Simulation summary

Compound  Symmetry  System  Method  Remark  Result
α-tellurium dioxide  -  Ag dopant on a Te site  DFT-r2SCAN  -  QTAIM charge of the Ag atom with the defect in the +1 charge state 0.99 e; QTAIM charge of the Ag atom with the defect in the -1 charge state 1.15 e; QTAIM charge of the Ag atom with the defect in the -2 charge state 1.00 e; QTAIM charge of the Ag atom with the defect in the -3 charge state 0.73 e
hafnium silicate  No. 141  Ta dopant on a Si site  DD-RSH-CAM  -  nearest-neighbour distance dNN of Ta (neighbour: O), charge -4 1.94 angstrom; displacement of Ta from the lattice site in charge state -4 0.44 angstrom; nearest-neighbour distance dNN of Ta (neighbour: O), charge -5 2.00 angstrom; displacement of Ta from the lattice site in charge state -5 0.48 angstrom
amorphous InZnO_x (In/Zn = 1/5)  -  60 Zn atoms, defect-free, melt-quenched sample 6  DFT-r2SCAN  not checked against measurements; a learned potential made the glass  site-averaged Zn 1s binding energy shift ΔEB neglecting final-state effects for the 5 atoms with a first coordination shell of 3 O, relative to the overall Zn average 0.65 eV; site-averaged Zn 1s binding energy shift ΔEB neglecting final-state effects for the 50 atoms with a first coordination shell of 4 O, relative to the overall Zn average -0.05 eV; site-averaged Zn 1s binding energy shift ΔEB neglecting final-state effects for the 5 atoms with a first coordination shell of 5 O, relative to the overall Zn average -0.19 eV
interstitial Si near the interface of SiO2 on Si(001) (model 3)  -  5.4 Å into the Si from interface 1, bonded to 4 Si at charge +2, bonded to 4 Si at charge -1  DFT-HSE06  one site in one model; the defect moves or rebonds away from this site; this method missed its lab check  isotropic hyperfine coupling constant A_iso of the 29Si nucleus with the most spin density, charge state -1 -43.2 MHz
Ta/Nb(110) (single adatom)  -  -  r2SCAN+rVV10  this method missed its lab check on barriers  Ea for hopping along the fast-diffusion direction 0.414 eV
amorphous phase of InGaZnO4  -  reaction In-O + HF → In-F + H-O of one molecule with one In-O bond, lowest identified by screening such bonds  rev-vdW-DF2 on r2SCAN+rVV10 geometries  the same calculation in r2SCAN+rVV10 missed its lab check on reaction energies; a learned potential made the glass; the search is unsure in glasses with a metal; the attacked bond doesn't fully break  ΔE_rxn (vs. free molecule + empty glass, negative = favourable) -1.00 eV
shorted capacitor of polar (Pca21) Hf0.5Zr0.5O2 (001) on Ti-ended TiN(111) and under Nb-ended NbN(111)  -  8 cation planes thick, ordered alloy, rock-salt TiN and rock-salt NbN strained to fit the film, abrupt single-domain model, polarization counted from cubic fluorite, polarized away from the top interface, planes counted from the interface that the polarization points away from  r2SCAN+rVV10  not checked against measurements; an electrode reconstructed; the film became distorted at an interface  layer-averaged cation Bader charge (cation layer 7) 2.54 e; layer-averaged cation Bader charge (cation layer 8) 1.96 e
OH-terminated α-cristobalite SiO2(101) with 4.9 OH nm⁻² as single silanols  -  reaction O-SiCl3* + N2H4 → O-SiCl2(NHNH2)* + HCl (co-reactant's ligand exchange; following O-H* + SiCl4 → O-SiCl3* + HCl; the grafted Si is bonded to one O of the surface), computational cell spanning 1.63 nm^2  r2SCAN+rVV10  -  length of the newly formed Si–N bond in the product 1.71 angstrom; length of the newly formed H–O bond in the product 0.98 angstrom
P21/c monoclinic phase of ZrO2 with Al dopants at 12.5% of cation sites and charge-neutralizing O vacancies at 3.12% of sites  -  epitaxially strained to the (001) plane of the polar phase at -2% biaxial strain, in its own lowest-energy orientation, single Zr28Al4O62 SQS  r2SCAN+rVV10  -  mean qB(Al) 2.60 e; mean qB(Zr) 2.67 e; mean qB(O) -1.37 e
decomposition of SiH2Cl2* to SiH2Cl* + Cl* over silicon-terminated tetragonal WSi2(112) with preadsorbed bromine (6.4 atoms/nm²)  -  periodic surface cell of 1.24 square nanometres  rev-vdW-DF2  this method missed its lab check on clean surfaces' barriers; the surface itself rearranges; an adsorbed state may be short-lived; the layer has a lower arrangement that the search missed  forward barrier Ea,fwd, referenced to the adsorbed reactant 1.87 eV
reaction HCOOH* → CHOH* + O* on Ru(10-15) precovered with 1.2 DMPD per nm²  -  1.69 nm² cell, dmpd: 2,4-dimethylpentadienyl  RPBE//rev-vdW-DF2  not checked against measurements  surface reaction energy ΔE, each adsorbate in its own cell -0.71 eV
Ga2O3 (amorphous)  -  O atom (bonded to 3 Ga at 1.82 to 2.09 Å) (the higher in coupling of 2 such), defect-free, melt-quenched sample 6  DFT-r2SCAN  such values missed their lab check; a learned potential made the glass  ¹⁷O C_Q 5.61 MHz; EFG asymmetry parameter η 0.33
amorphous GaZnO_x (Ga/Zn = 1/1)  -  O atom (neighbours Ga at 1.81 Å (which has 4 O), Zn at 1.87 Å (3 O), Zn at 1.93 Å (4 O); 3.08 Å from the defect) at an O vacancy (charge +2; the missing O was bonded to 3 Ga; nearest metals Ga at 1.8 Å, Ga at 2.2 Å, Ga at 2.5 Å, Zn at 2.9 Å and Zn at 3.8 Å), 1 eV broadening, energies calibrated against the measured ZnO peak  LAK with a full core hole on r2SCAN geometries  such values missed their lab check; a learned potential made the glass; includes a lasting rearrangement of the glass  oxygen K-edge photoabsorption onset (defined by σ reaching 0.25 Mb) 532.21 eV; absorption-weighted mean photon energy ⟨E⟩ at the O K edge from 528 to 548 eV 538.74 eV; 1st peak energy in O K-XANES (of 5 peaks) 533.7 eV; O K-edge NEXAFS peak energy (2nd peak out of 5) 535.4 eV; energy position of peak 3 of 5 in the O K-edge absorption spectrum 539.6 eV; 4th peak energy in O K-XANES (of 5 peaks) 542.9 eV
second intermediate in the aqueous cleavage of the Si-N bond of Si(OH)F2-NHSiH3 (a cluster model of silicon nitride) by two HF  -  3 further explicit waters, etchant at 1 mol/L, its parts already together, associative path; at this point: adduct  B3LYP-D4/C-PCM  -  Si-N bond distance (bond to the leaving group) 1.962 angstrom
interstitial O near the interface of HfO2 on Ge(001)  -  5.9 Å into the amorphous HfO2 from interface 1, the upper (001) face of Ge against HfO2, bonded to 3 Hf + 1 O at charge 0, bonded to 3 Hf at charge -2  DFT-r2SCAN  one site in one model; shallow levels aren't counted; includes a wider rearrangement of the stack; the defect moves or rebonds away from this site; its depth differs with its charge  stable charge q for EV ≤ EF ≤ EC of Ge -2 e
pristine (0001) facet of α-phase Al2O3  -  surface O atom (bonded to 3 Al, and to Ti of the adsorbate; 0.1 Å below the adsorbate-free surface's top heavy atom; one of 3 alike) beside intact adsorbed TiF4, surface coverage 0.73 nm⁻²  r2SCAN ΔSCF on r2SCAN+rVV10 geometries  its lab check passed, but had no case like this; partly dissociated, with a bond stretched by over 18%  O 1s core-level binding energy (CLBE, from the surface's pre-adsorption vacuum level, aligned to one measured peak) 536.40 eV; O 1s binding energy shift relative to the substrate peak 1.07 eV; O 1s core-level shift excluding final-state screening, relative to the same line of the substrate 1.15 eV; relaxation contribution to the O 1s chemical shift with respect to the substrate peak -0.08 eV
polar orthorhombic (Pca21) Hf0.5Zr0.5O2 with Y on 12.5% of the cation sites and F on 6.25% of the anion sites  -  stress-free, one quasi-random Hf14Zr14Y4O60F4 cell  r2SCAN+rVV10  -  mean qB(Y) 2.26 e; mean qB(Hf) 2.73 e; mean qB(Zr) 2.69 e; mean qB(O) -1.36 e; mean qB(F) -0.82 e
reaction Mo(C6H6)* → Mo(cyclo[CCHCHCHCHCH])* + H* on Si-terminated Mo5Si3(110)  -  -  harmonic transition-state theory on optB88-vdW//rev-vdW-DF2  the same calculation in rev-vdW-DF2 missed its lab check on barriers  log10 of the forward rate coefficient in s⁻¹ at 200 °C -4.5; log10 of the forward rate coefficient in s⁻¹ at 300 °C -1.5; log10 of the forward rate coefficient in s⁻¹ at 400 °C 0.5; log10 of the reverse rate coefficient in s⁻¹ per surface site at 300 °C, for unit coverages of the reacting species 4.5
amorphous In-Ga-Zn-O (In:Ga:Zn = 10:1:1)  -  H atom (neighbours Ga at 1.56 Å (which has 3 O); nearest O at 2.81 and 2.85 Å) at an O vacancy holding one H (charge 0; as H on metal; the missing O was bonded to 2 In and 1 Ga; nearest metals In at 2.1 Å, Ga at 2.2 Å, In at 2.4 Å, Zn at 3.8 Å and In at 3.9 Å)  DFT-r2SCAN  a learned potential made the glass; it may ionize in a larger cell; this form is never the stable one in HSE06  local s spin magnetization inside the PAW sphere 0.014 electrons
encounter complex for gas-phase conversion of HfHCl3 and AlH3 into HfH2Cl2 and AlH2Cl by ligand exchange  -  multiplicity = 1  PBE0-D3(BJ)//ωB97X-D3(BJ)  not checked against measurements  enthalpy change from the free reactants at 298 K -161.5 kJ mol⁻¹
hafnium oxide  No. 29  Ti dopant on a Hf site, charge +2, spin 1, about C1 symmetry, nucleus: O with 1 Ti at 1.91 Å and 2 Hf at 2.23 to 2.54 Å, 2.78 Å from the atom with the most spin  DFT-HSE06  a lower, rearranged state exists; the electron may be partly the host's own  ¹⁷O isotropic hyperfine coupling constant -25.7 MHz; uniaxial hyperfine constant b of the oxygen-17 nucleus (A∥ = a + 2b) -38.0 MHz; electric quadrupole interaction constant eQV_zz/h of O-17 -7.17 MHz; EFG asymmetry parameter η 0.47; net unpaired spin inside the atomic Voronoi polyhedron 0.481 electrons; integrated s spin density inside the atomic PAW sphere 0.010 electrons
pre-reaction complex of the gas-phase oxidative addition RhCl3 + H2O → RhH(OH)Cl3  -  multiplicity = 1  ωB97X-D3(BJ)  -  net charge of the first reactant fragment from Hirshfeld population analysis -0.16 e
As vacancy near the interface of pseudomorphic Al0.25Ga0.75As on GaAs(001)  -  5.0 Å from interface 1 on the Al0.25Ga0.75As side, at a site with 1 Al and 3 Ga nearest neighbours  DFT-r2SCAN  one site in one model; one charge is only metastable; includes a wider rearrangement of the stack; not converged with the cell's size; the same calculation in HSE06 missed its lab check  E(-1/-2) − EV, with EV of GaAs 0.87 eV
iridium monosilicide  No. 62  free-standing wire, 1.33 nm across and running along [010],, 32-atom Ir16Si16 repeat unit  DFT-r2SCAN  not checked against measurements  energy ΔE above the bulk crystalline phase (T = 0 K) 0.656 eV atom⁻¹; excess energy normalized by the nominal surface area at 0 K 2.47 J m-2